{"compound": "amorphous Al₂O₃ film on amorphous InGa₃Zn₂O₈", "system": "added Sn atom (bonded to 5 O at 1.95 to 2.18 Å; 0.1 Å into the amorphous Al2O3 from the interface) at Sn on Ga's site with added H (charge +2; 0.6 Å into the amorphous InGa3Zn2O8 from the interface) in a stack", "method": "PBEsol ΔSCF on HSE06 geometries", "remark": "atoms' shifts narrowly missed their lab check; one small model of the interface; includes a wider rearrangement of the stack; an unsure alignment", "core-level Sn 3d5/2 binding energy (on a scale that puts the mean O 1s line of the amorphous Al2O3 at 531 eV, calibrated to one measured line of each element) [eV]": 487.13}